Task: estimate the PET-OMAD-S (machine-learned potential) result for a sheet of In3Ga3S3Te2Se (remark: doubtful: the cell and its end members may not have kept one structure).
Answer: mixing energy relative to isostructural InGaSSe and InGaSTe sheets -3.055 meV/atom